ordered Ge0.5Si0.5O2 [#65], neutral F at an interstitial site (F_i), 24-atom cell, from the pure elements; GGA-PBE (remark: doubtful: it includes the strain energy of another functional's geometry); defect formation enthalpy ΔHf: 4.24 eV
MoW2Si6 [#69], neutral Mo-on-Si antisite (Mo_Si) (next to 1 Mo, 5 Si and 4 W), 27-atom cell, from the pure elements; PET-OMat-S (machine-learned potential); defect formation enthalpy ΔHf: 2.58 eV
Sc5YN6 [#164], neutral Sc vacancy (V_Sc) (site 2 of 3), 36-atom cell, from the pure elements; LDA; defect formation enthalpy ΔHf: 10.21 eV
YLuSe2F2 [R-3m], neutral F vacancy, 24-atom cell, from the pure elements; optB88-vdW (remark: doubtful: it includes the strain energy of another functional's geometry); defect formation enthalpy ΔHf: 5.91 eV
MoSSe [P-6m2], neutral Se vacancy, 24-atom cell, from the pure elements; r²SCAN+rVV10 (remark: doubtful: it includes the strain energy of another functional's geometry); defect formation enthalpy ΔHf: 2.85 eV
Cd2TeSe [P-4m2], neutral Te vacancy, 32-atom cell, from the pure elements; PET-OMAD-S+D3(BJ) (machine-learned potential); defect formation enthalpy ΔHf: 2.29 eV
TaSiC2 [P3m1], neutral Si-on-Ta antisite (site 1 of 3), 36-atom cell, from the pure elements; r²SCAN+rVV10 (remark: doubtful: it includes the strain energy of another functional's geometry); defect formation enthalpy ΔHf: 0.64 eV
GaIn2AsSb2 [#6], neutral In-on-As antisite (In_As) (next to 2 Ga and 2 In), 24-atom cell, from the pure elements; GGA-PBEsol (remark: doubtful: it includes the strain energy of another functional's geometry); defect formation enthalpy ΔHf: 1.26 eV